DFT results

TlCd3Ba4 in I4/mmm by r²SCAN => absorptive part ε2 of the interband dielectric function averaged from 800 to 2500 nm 27
BaLa2MgCo in P4/mmm by r²SCAN => absorptive part ε2 of the interband dielectric function averaged from 800 to 2500 nm 36
BeOs4Ti5 in P4/mmm by r²SCAN => absorptive part ε2 of the interband dielectric function averaged from 800 to 2500 nm 17
Zn5Zr4Mg in P4/mmm by r²SCAN => absorptive part ε2 of the interband dielectric function averaged from 800 to 2500 nm 36
Ag4ScY in P4/mmm by r²SCAN => absorptive part ε2 of the interband dielectric function averaged from 800 to 2500 nm 16
Pt2IrHf in P4/mmm by r²SCAN => absorptive part ε2 of the interband dielectric function averaged from 800 to 2500 nm 23
Y2Mo2Ge2C in C2/m by r²SCAN => absorptive part ε2 of the interband dielectric function averaged from 800 to 2500 nm 26
HfTiZn in I4mm by r²SCAN => absorptive part ε2 of the interband dielectric function averaged from 800 to 2500 nm 23